Calculated properties

Ag1 Mg1 Pd1 Sr1 [R3m], (11-20) facet, slab thickness = 4.6 Å; r2SCAN meta-GGA; average nearest-neighbour interatomic distance: 2.749 Å; separation of the film's two opposite outermost atomic planes: 2.594 Å; shortest interatomic distance d_min: 2.559 Å
Ag1 Ga2 Pt3 [P4/mmm]; GGA-PBEsol; B0: 191 GPa